Calculated properties

DFT-r2SCAN run on Ba6O5F (C2/m) finished: formation energy per atom = -2.80 eV per atom
r2SCAN+rVV10 run on SnAuYTe3 (Cmcm, #63) finished: formation energy per atom = -0.74 eV per atom
r2SCAN+rVV10 run on CuCs2I2Br4 (I4/mmm, #139) finished: formation energy per atom = -1.05 eV per atom
DFT-r2SCAN run on Cr3Mn3S8 (R-3m, #166) finished: formation energy per atom = -1.06 eV per atom
DFT-r2SCAN run on Ni2ZrCaAs2 (P63/mmc, #194) finished: formation energy per atom = -0.96 eV per atom
DFT-r2SCAN run on Al9PdSr (P63/mmc, #194) finished: formation energy per atom = -0.29 eV per atom
DFT-r2SCAN run on IrNa2TeO6 (R3, #146) finished: formation energy per atom = -1.35 eV per atom
DFT-r2SCAN run on Zn2ULaSb2O2 (P4mm, #99) finished: formation energy per atom = -1.75 eV per atom
DFT-r2SCAN run on Os3Be17 (Im-3) finished: formation energy per atom = -0.29 eV per atom
DFT-r2SCAN run on HfK4O4 (P-1, #2) finished: formation energy per atom = -2.27 eV per atom
r2SCAN+rVV10 run on PdH2Br6 (C2/c, #15) finished: formation energy per atom = -0.15 eV per atom
r2SCAN+U run on AlFeY2O6 (P21/c, #14) finished: formation energy per atom = -3.28 eV per atom
DFT-r2SCAN run on Am6Al2SiS14 (P3, #143) finished: formation energy per atom = -1.67 eV per atom
DFT-r2SCAN run on NaRhSe2 (P-3m1) finished: formation energy per atom = -0.85 eV per atom
r2SCAN+rVV10 run on C5H5AgO4 (P21, #4) finished: formation energy per atom = -0.54 eV per atom
DFT-r2SCAN run on HfH2S (R3m) finished: formation energy per atom = -1.00 eV per atom
r2SCAN+rVV10 run on In4LiCl5 (I4/m, #87) finished: formation energy per atom = -1.20 eV per atom
DFT-r2SCAN run on TiLi4Te3O12 (P2, #3) finished: formation energy per atom = -1.80 eV per atom
DFT-r2SCAN run on LuEuSe2 (R-3m, #166) finished: formation energy per atom = -2.08 eV per atom
DFT-r2SCAN run on NbYSrBaO6 (P-1, #2) finished: formation energy per atom = -3.38 eV per atom
r2SCAN+rVV10 run on AmAg2Br8 (C2/m, #12) finished: formation energy per atom = -0.75 eV per atom
r2SCAN+U+rVV10 run on V2TlCl8 (C2/m, #12) finished: formation energy per atom = -1.25 eV per atom
DFT-r2SCAN run on IrLaBa2O6 (C2/m, #12) finished: formation energy per atom = -2.53 eV per atom
DFT-r2SCAN run on AgCu10Ca (Pmmm, #47) finished: formation energy per atom = 0.01 eV per atom
r2SCAN+U run on Pa2FeGeO8 (Cmmm, #65) finished: formation energy per atom = -2.94 eV per atom
DFT-r2SCAN run on Ba3O6P (Cm, #8) finished: formation energy per atom = -2.80 eV per atom
DFT-r2SCAN run on Y5IrPd2 (Pbam) finished: formation energy per atom = -0.72 eV per atom
DFT-r2SCAN run on AgMnZrS4 (Imma) finished: formation energy per atom = -1.12 eV per atom
DFT-r2SCAN run on Ga2AgSr8 (Cm, #8) finished: formation energy per atom = -0.15 eV per atom
r2SCAN+rVV10 run on CdBaOSe (P63mc, #186) finished: formation energy per atom = -1.90 eV per atom
r2SCAN+rVV10 run on AgHBr3 (P-1, #2) finished: formation energy per atom = -0.25 eV per atom
DFT-r2SCAN run on Mg4Pt2InAl (P-6m2) finished: formation energy per atom = -0.66 eV per atom